Task: estimate the DFT-PBE result for fluorite-type Al2Cu (Fm-3m).
Answer: density of states within about 0.2 eV of the Fermi level 0.285 states/eV per atom and mean Fermi velocity 11.41 10⁵ m/s

Task: estimate the DFT (r2SCAN) result for Sc substituting for Ti (site 2 of 3) in TaTi3Si4 (Pmmm) (1 in 12).
Answer: lattice constant a 3.620 Å, lattice constant b 4.391 Å, lattice constant c 7.542 Å, mean distance from the doped site to its 12 nearest neighbours 2.860 Å and change in volume per atom 1.431 %

Q: What does MACE-MPA-0 (machine-learned potential) give for the (110) surface plane of tantalum oxide (Ta2O5) (Cmmm, orthorhombic) (11.0 Å thick film)?
A: The surface energy is 0.59 J/m².

Task: estimate the DFT-PBEsol result for a neutral Ag vacancy in Li2AgSn (Fm-3m) (32-atom cell).
Answer: density of states within about 0.4 eV of the Fermi level 0.313 states/eV per atom